Se (space group P3121), I substituting for Se, 1 in 27 by PBEsol+D3(BJ) → calculated E_LUMO − E_HOMO 0.000 eV
InGaS2Te (space group Imm2) by SevenNet-0 (machine-learned potential) → cell volume per atom 31 Å³ per atom
Sb2S3 (space group R-3m), ε_biaxial = -0.5%, strain plane (0001) by LDA (remark: doubtful: the k-points may have missed a band edge, or a crossing of bands) → calculated E_LUMO − E_HOMO 0.127 eV
cubic BaTiO3 (space group Pm-3m) by PBE → highest Γ-point phonon frequency of the simulation cell 706.5 1/cm